According to LDA, a (100) film of SrZn2Al2 (about 8 Å thick (on the ordered crystal's own axes)) has an electron work function of 3.9 eV.

According to PET-OMAD-S (machine-learned potential), a neutral hydrogen interstitial in Ag4CuIn (Cm) (36-atom cell, from the pure elements) has a defect formation enthalpy ΔHf of 0.3 eV.

According to HSE06, MgCd2SeTe2 (C2) has a calculated maximum bandgap in the neighbourhood of the Fermi energy of 1.262 eV and a calculated HOMO-LUMO gap of 1.262 eV.

At the TASK level, PbB2Se4 (1 0 0) (I422) (3.7 Å film) shows an ionization energy of 5.4 eV.

According to PET-OMat-S (machine-learned potential), Fe5Si (0 1 0) (Cmmm) (11.8 Å film) has a specific surface energy of 2.8 J/m^2.

At the r²SCAN level, CoPtNi2Ge2 (P4mm) shows an a-axis length of 3.547 Å, a cell parameter along the c axis of 6.106 Å, a D_calc of 11.17 g/cm3, a mean nearest-neighbour distance of 2.348 Å and a mean separation ⟨d⟩ between germanium and its 9 closest neighbors of 2.462 Å.

According to r²SCAN, a neutral calcium interstitial in ordered Sr0.25Ca0.75Pd (P4/mmm) (32-atom cell, from the pure elements) has a defect formation enthalpy ΔHf of 2.1 eV.

At the HISS level, the (110) surface of Hf3ZrCo2 (Pmc21) (11.4 Å film) shows an electron work function of 3.4 eV.